DFT results

Calculations on an O atom (bonded to 1 In and 2 Zn; 2.90 Å from the defect) at an O vacancy (charge 0; the missing O was bonded to 2 Ga and 1 Zn; nearest metals Ga at 1.5 Å, Ga at 1.7 Å, Zn at 2.0 Å, Zn at 3.5 Å and Ga at 3.6 Å) in amorphous In-Ga-Zn oxide (In:Ga:Zn = 1:1:2) with HSE06 on r2SCAN geometries (remark: such values missed their lab check; a learned potential made the glass) yield a ¹⁷O NMR quadrupolar coupling parameter C_Q of 3.77 MHz.

With DFT-r2SCAN, we obtain for an O atom (bonded to 1 In and 2 Zn; to 1 In and 3 Zn without the defect; 2.77 Å from the defect) at interstitial H (charge -1; as H on metal; nearest metals Zn at 1.6 Å, In at 1.9 Å, Zn at 2.7 Å, Zn at 3.0 Å and Zn at 3.1 Å) in amorphous In-Zn mixed oxide with a molar In-to-Zn ratio of 1:3 (remark: such values missed their lab check; a learned potential made the glass; usually not the lowest form at this charge) a ¹⁷O NMR quadrupolar coupling parameter C_Q of 4.67 MHz and a η_Q of 0.39.

With DFT-r2SCAN, we obtain for an O atom (bonded to 1 In and 2 Ga at 1.84 to 2.09 Å) in amorphous In-Ga mixed oxide with a molar In-to-Ga ratio of 1:5 (no defects, quench #3) (remark: such values missed their lab check; a learned potential made the glass) a ¹⁷O NMR quadrupolar coupling parameter C_Q of 4.81 MHz and a η_Q of 0.33.

With DFT-r2SCAN, we obtain for an O atom (bonded to 3 Ga at 1.85 to 2.08 Å) in amorphous mixed oxide of indium, gallium and zinc in the atomic proportions 1:4:1 (no defects, quench #6) (remark: such values missed their lab check; a learned potential made the glass) a ¹⁷O NMR quadrupolar coupling parameter C_Q of 5.38 MHz and a η_Q of 0.22.

Calculations on an O atom (neighbours Ga at 1.94 Å (which has 6 O), In at 2.19 Å (5 O), In at 2.22 Å (6 O), In at 2.27 Å (6 O); 2.46 Å from the defect) at interstitial H (charge -1; as H on metal; nearest metals In at 1.7 Å, In at 2.3 Å, Ga at 3.0 Å, In at 3.1 Å and Ga at 3.1 Å) in amorphous In-Ga mixed oxide with a molar In-to-Ga ratio of 1:2 with HSE06 on r2SCAN geometries (remark: such values missed their lab check; a learned potential made the glass; usually not the lowest form at this charge) yield a ¹⁷O NMR quadrupolar coupling parameter C_Q of -2.76 MHz and a η_Q of 0.34.

Calculations on an O atom (bonded to 1 In, 2 Ga and 1 Zn; 3.52 Å from the defect) at an O vacancy holding one H (charge +1; as H on metal; the missing O was bonded to 1 In, 1 Ga and 2 Zn; nearest metals Zn at 1.8 Å, Zn at 1.9 Å, In at 2.2 Å, Ga at 2.3 Å and Zn at 3.4 Å) in amorphous In-Ga-Zn oxide (In:Ga:Zn = 2:1:3) with HSE06 on r2SCAN geometries (remark: such values missed their lab check; a learned potential made the glass) yield a ¹⁷O NMR quadrupolar coupling parameter C_Q of 2.38 MHz.

Calculations on an O atom (bonded to 3 In and 1 Zn at 1.98 to 2.52 Å) in amorphous In-Zn oxide (In:Zn = 2:1) (defect-free, quenched sample 8) with HSE06 on r2SCAN geometries (remark: such values missed their lab check; a learned potential made the glass) yield a ¹⁷O NMR quadrupolar coupling parameter C_Q of -3.21 MHz.

With HSE06 on r2SCAN geometries, we obtain for an O atom (bonded to 3 Ga; 3.93 Å from the defect) at an O vacancy (charge 0; the missing O was bonded to 3 Ga; nearest metals Ga at 1.4 Å, Ga at 1.6 Å, Ga at 2.3 Å, Ga at 3.1 Å and Ga at 3.6 Å) in Ga2O3 in the amorphous phase (remark: such values missed their lab check; a learned potential made the glass) a ¹⁷O NMR quadrupolar coupling parameter C_Q of 5.66 MHz.

Calculations on an O atom (bonded to 3 In; 2.78 Å from the defect) at interstitial H (charge +1; as a hydroxyl; nearest metals In at 2.5 Å, In at 2.6 Å, In at 2.7 Å, In at 2.8 Å and In at 2.9 Å) in In2O3 in the amorphous phase with HSE06 on r2SCAN geometries (remark: such values missed their lab check; a learned potential made the glass; the sign means little, as η is near 1) yield a ¹⁷O NMR quadrupolar coupling parameter C_Q of 5.12 MHz.

Calculations on an O atom (bonded to 3 In and 1 Zn; 2.84 Å from the defect) at an O vacancy (charge 0; the missing O was bonded to 2 In and 2 Zn; nearest metals Zn at 1.6 Å, Zn at 1.8 Å, In at 1.8 Å, In at 2.5 Å and Zn at 3.7 Å) in amorphous mixed oxide of indium, gallium and zinc in the atomic proportions 3:1:1 with HSE06 on r2SCAN geometries (remark: such values missed their lab check; a learned potential made the glass) yield a ¹⁷O NMR quadrupolar coupling parameter C_Q of 2.96 MHz.

With HSE06 on r2SCAN geometries, we obtain for an O atom (bonded to 2 In and 1 Ga; 3.90 Å from the defect) at an O vacancy holding one H (charge +1; as H on metal; the missing O was bonded to 2 In and 1 Ga; nearest metals Ga at 2.0 Å, In at 2.1 Å, In at 2.2 Å, In at 3.4 Å and In at 3.6 Å) in amorphous In-Ga oxide (In:Ga = 2:1) (remark: such values missed their lab check; a learned potential made the glass; includes a lasting rearrangement of the glass) a ¹⁷O NMR quadrupolar coupling parameter C_Q of 3.87 MHz.

Calculations on an O atom (bonded to 2 In and 2 Zn; 3.03 Å from the defect) at an O vacancy (charge 0; the missing O was bonded to 4 Zn; nearest metals Zn at 1.5 Å, Zn at 1.6 Å, Zn at 1.7 Å, Zn at 2.9 Å and Zn at 3.2 Å) in amorphous mixed oxide of indium, gallium and zinc in the atomic proportions 5:1:6 with LAK on r2SCAN geometries (remark: such values missed their lab check; a learned potential made the glass) yield a ¹⁷O NMR quadrupolar coupling parameter C_Q of 3.63 MHz.

Calculations on an O atom (bonded to 3 In and 1 Zn; 3.32 Å from the defect) at interstitial H (charge +1; as a hydroxyl; nearest metals In at 2.7 Å, Zn at 2.7 Å, In at 2.8 Å, In at 2.9 Å and In at 3.2 Å) in amorphous In-Zn mixed oxide with a molar In-to-Zn ratio of 5:1 with LAK on r2SCAN geometries (remark: such values missed their lab check; a learned potential made the glass; includes a lasting rearrangement of the glass) yield a ¹⁷O NMR quadrupolar coupling parameter C_Q of 2.14 MHz.

With HSE06 on r2SCAN geometries, we obtain for an O atom (bonded to 1 In, 2 Ga and 1 Zn; 2.61 Å from the defect) at an O vacancy holding one H (charge +1; as H on metal; the missing O was bonded to 2 In, 1 Ga and 1 Zn; nearest metals Ga at 2.1 Å, In at 2.2 Å, Zn at 2.3 Å, In at 2.9 Å and Ga at 3.5 Å) in amorphous mixed oxide of indium, gallium and zinc in the atomic proportions 2:3:1 (remark: such values missed their lab check; a learned potential made the glass) a ¹⁷O NMR quadrupolar coupling parameter C_Q of -2.71 MHz.

With HSE06 on r2SCAN geometries, we obtain for an O atom (bonded to 3 Ga; 2.77 Å from the defect) at an O vacancy holding one H (charge +1; as H on metal; the missing O was bonded to 3 Ga; nearest metals Ga at 1.6 Å, Ga at 1.9 Å, Ga at 2.3 Å, Ga at 3.2 Å and Ga at 3.6 Å) in amorphous Ga-Zn mixed oxide with a molar Ga-to-Zn ratio of 5:1 (remark: such values missed their lab check; a learned potential made the glass; includes a lasting rearrangement of the glass) a ¹⁷O NMR quadrupolar coupling parameter C_Q of 7.06 MHz.

With DFT-r2SCAN, we obtain for an O atom (bonded to 2 In and 2 Ga; 3.17 Å from the defect) at an O vacancy with one H 3.2 Å away (charge -1; as H on metal; the missing O was bonded to 3 In and 1 Ga; the metals nearest to the vacant site are Ga at 1.7 Å, In at 1.8 Å, In at 2.5 Å, Ga at 3.6 Å and Ga at 3.7 Å) in amorphous In-Ga mixed oxide with a molar In-to-Ga ratio of 1:1 (remark: such values missed their lab check; a learned potential made the glass; metals trap two of the electrons, and in HSE06 such forms are almost never as stable as charge +1) a ¹⁷O NMR quadrupolar coupling parameter C_Q of 2.27 MHz and a η_Q of 0.34.

With HSE06 on r2SCAN geometries, we obtain for an O atom (bonded to 1 Ga and 3 Zn; to 1 Ga and 2 Zn without the defect; 2.97 Å from the defect) at interstitial H (charge -1; as H on metal; nearest metals Zn at 1.6 Å, Zn at 1.8 Å, Ga at 3.1 Å, Ga at 3.2 Å and Zn at 3.3 Å) in amorphous Ga-Zn mixed oxide with a molar Ga-to-Zn ratio of 1:1 (remark: such values missed their lab check; a learned potential made the glass; usually not the lowest form at this charge) a ¹⁷O NMR quadrupolar coupling parameter C_Q of 3.53 MHz.

With HSE06 on r2SCAN geometries, we obtain for an O atom (bonded to 3 In at 2.08 to 2.24 Å) in amorphous In-Ga mixed oxide with a molar In-to-Ga ratio of 3:1 (no defects, quench #6) (remark: such values missed their lab check; a learned potential made the glass) a ¹⁷O NMR quadrupolar coupling parameter C_Q of 5.30 MHz.

Calculations on an O atom (bonded to 1 Ga and 3 Zn; 3.75 Å from the defect) at interstitial H (charge -1; as a hydroxyl; nearest metals Zn at 2.3 Å, Zn at 2.3 Å, Zn at 2.4 Å, Zn at 2.4 Å and Zn at 2.5 Å) in amorphous Ga-Zn mixed oxide with a molar Ga-to-Zn ratio of 1:5 with LAK on r2SCAN geometries (remark: such values missed their lab check; a learned potential made the glass; it may ionize in a larger cell; metals trap two of the electrons, and in HSE06 such forms are almost never as stable as charge +1; includes a lasting rearrangement of the glass) yield a ¹⁷O NMR quadrupolar coupling parameter C_Q of 2.56 MHz.

Calculations on an O atom (bonded to 2 In and 1 Ga; 3.74 Å from the defect) at an O vacancy (charge 0; the missing O was bonded to 2 In, 1 Ga and 1 Zn; nearest metals Zn at 1.7 Å, Ga at 2.0 Å, In at 2.4 Å, In at 2.6 Å and Ga at 3.2 Å) in amorphous mixed oxide of indium, gallium and zinc in the atomic proportions 4:1:1 with HSE06 on r2SCAN geometries (remark: such values missed their lab check; a learned potential made the glass) yield a ¹⁷O NMR quadrupolar coupling parameter C_Q of 3.76 MHz.

Calculations on an O atom (bonded to 3 In; 3.56 Å from the defect) at an O vacancy (charge 0; the missing O was bonded to 3 In and 1 Zn; nearest metals Zn at 1.6 Å, In at 2.0 Å, In at 2.0 Å, In at 2.9 Å and In at 3.1 Å) in amorphous In-Zn mixed oxide with a molar In-to-Zn ratio of 1:1 with LAK on r2SCAN geometries (remark: such values missed their lab check; a learned potential made the glass) yield a ¹⁷O NMR quadrupolar coupling parameter C_Q of 5.23 MHz.

Calculations on an O atom (bonded to 2 In and 2 Zn; 3.10 Å from the defect) at interstitial H (charge -1; as a hydroxyl; nearest metals Zn at 2.5 Å, In at 2.6 Å, Zn at 2.9 Å, In at 2.9 Å and Zn at 3.4 Å) in amorphous mixed oxide of indium, gallium and zinc in the atomic proportions 1:1:4 with LAK on r2SCAN geometries (remark: such values missed their lab check; a learned potential made the glass; metals trap two of the electrons, and in HSE06 such forms are almost never as stable as charge +1; includes a lasting rearrangement of the glass) yield a ¹⁷O NMR quadrupolar coupling parameter C_Q of 3.17 MHz.

With LAK on r2SCAN geometries, we obtain for an O atom (bonded to 1 In, 1 Ga and 1 Zn; 2.67 Å from the defect) at interstitial H (charge -1; as a hydroxyl; nearest metals Ga at 2.4 Å, In at 2.5 Å, Ga at 2.7 Å, Zn at 2.7 Å and In at 2.7 Å) in amorphous mixed oxide of indium, gallium and zinc in the atomic proportions 2:1:1 (remark: such values missed their lab check; a learned potential made the glass; metals trap two of the electrons, and in HSE06 such forms are almost never as stable as charge +1; includes a lasting rearrangement of the glass) a ¹⁷O NMR quadrupolar coupling parameter C_Q of 5.17 MHz.

Calculations on an O atom (bonded to 1 In, 1 Ga and 1 Zn; 3.92 Å from the defect) at an O vacancy with one H 4.4 Å away (charge -1; as H on metal; the missing O was bonded to 3 In; the metals nearest to the vacant site are In at 1.5 Å, In at 2.2 Å, Ga at 2.5 Å, In at 2.7 Å and In at 3.5 Å) in amorphous mixed oxide of indium, gallium and zinc in the atomic proportions 3:1:2 with LAK on r2SCAN geometries (remark: such values missed their lab check; a learned potential made the glass; it may ionize in a larger cell; metals trap two of the electrons, and in HSE06 such forms are almost never as stable as charge +1; includes a lasting rearrangement of the glass) yield a ¹⁷O NMR quadrupolar coupling parameter C_Q of 4.88 MHz.